Simulation summary

## platinum telluride PtTe₅ (P2/m)
HISS results
density of states within about 0.4 eV of the Fermi level: 0.130 states/eV per atom

## zirconium tungsten nitride ZrW₂N₃ (R32), with the lattice vectors of TiW₂N₃
DFT-r2SCAN results
density of states within about 0.4 eV of the Fermi level: 0.314 states/eV per atom

## Mo₂Al intermetallic (P-3m1)
LAK results
density of states within about 0.4 eV of the Fermi level: 0.453 states/eV per atom

## ZrAuZn intermetallic (Amm2)
DFT-r2SCAN results
density of states within about 0.4 eV of the Fermi level: 0.580 states/eV per atom
highest zone-centre vibration of the computed cell: 222.6 cm⁻¹